Calculated properties

Task: estimate the PBEsol on r2SCAN+rVV10 geometries result for a shorted BaTiO3 FeCAP (P4mm phase, (001) orientation) with RuO2-terminated SrRuO3(001) on both sides (17 cation planes thick, ending in BaO, cubic perovskite SrRuO3 strained to fit the film, abrupt single-domain model, with Ca in place of all the outermost cations at its top interface, polarized toward the top interface) (remark: not checked against measurements; sensitive to spin; a band edge may be pinned at the Fermi level; sensitive to spin in the reference capacitor).
Answer: shift of the top interface's electron barrier from the stoichiometric interface's 0.06 eV

Q: What does RPBE on r2SCAN+rVV10 geometries give for a polar Pca2_1 Hf0.5Zr0.5O2(001) slab between the (110) faces of two tungsten electrodes shorted together (8 cation planes thick, ordered alloy, bcc W strained to fit the film, abrupt single-domain model, polarization counted from cubic fluorite, with 1/2 O removed and 1/2 N added for each outermost cation at its top interface, polarized toward the top interface) (remark: not checked against measurements)?
A: The shift of the top interface's electron barrier from the stoichiometric interface's is -0.62 eV.

Task: estimate the PBEsol on r2SCAN+rVV10 geometries result for a polar Pca2_1 Hf0.5Zr0.5O2(111) slab between the (0001) faces of two ruthenium electrodes shorted together (6 cation planes thick, ordered alloy, hcp Ru strained to fit the film, abrupt single-domain model, polarization counted from cubic fluorite, with 1/4 O added for each outermost cation at its top interface, polarized away from the top interface) (remark: not checked against measurements).
Answer: shift of the top interface's electron barrier from the stoichiometric interface's 0.09 eV

Q: What does RPBE on r2SCAN+rVV10 geometries give for a shorted capacitor of polar (Pca21) Hf0.5Zr0.5O2 (001) between Ti-ended TiN(111) electrodes (8 cation planes thick, ordered alloy, rock-salt TiN strained to fit the film, abrupt single-domain model, polarization counted from cubic fluorite, with 1/6 O added for each outermost cation at its top interface, polarized toward the top interface) (remark: not checked against measurements; sensitive to spin; the reference film became distorted at an interface)?
A: The shift of the top interface's electron barrier from the stoichiometric interface's is 0.32 eV.

Task: estimate the LDA on r2SCAN+rVV10 geometries result for a polar Pca2_1 Hf0.5Zr0.5O2(001) slab between the (110) faces of two molybdenum electrodes shorted together (8 cation planes thick, ordered alloy, bcc Mo strained to fit the film, abrupt single-domain model, polarization counted from cubic fluorite, with Nb in place of all the outermost cations and 1/2 O added for each outermost cation at its top interface, polarized toward the top interface) (remark: not checked against measurements).
Answer: shift of the top interface's electron barrier from the stoichiometric interface's 0.23 eV

Q: What does PBEsol on r2SCAN+rVV10 geometries give for a wurtzite Al0.67Sc0.33N(0001) capacitor with short-circuited Pt(111) electrodes (8 cation planes thick, ordered alloy with zigzag chains of the rarer cation, fcc Pt strained to fit the film, abrupt single-domain model, with Al in place of all the outermost cations at its top interface, polarized toward the top interface) (remark: not checked against measurements)?
A: The shift of the top interface's electron barrier from the stoichiometric interface's is -0.30 eV.

Q: What does PBEsol on r2SCAN+rVV10 geometries give for a polar tetragonal (P4mm) PbTiO3(001) slab between the (001) faces of two short-circuited platinum electrodes (17 cation planes thick, ending in TiO2, fcc Pt strained to fit the film, abrupt single-domain model, with Nb in place of all the outermost cations at its top interface, polarized away from the top interface) (remark: not checked against measurements; a band edge may be pinned at the Fermi level)?
A: The shift of the top interface's electron barrier from the stoichiometric interface's is -0.36 eV.